Simulation summary

rock-salt AlN; AM05; orientationally averaged electronic relative permittivity εr,∞: 5.156; long-wavelength index of refraction (isotropic average): 2.271; birefringence (ne − no): 0.000 [experiment: AlN (P63mc): electronic permittivity 4.6; AlN (phase not stated): refractive index 2.2 (visible light)]
Ta2O5 [C2/m]; r2SCAN meta-GGA (remark: doubtful: a label or description may not fit the structure that was computed); orientationally averaged electronic relative permittivity εr,∞: 3.537 [experiment: Ta2O5 (phase not stated): electronic permittivity 4.84 (from refractive index squared)]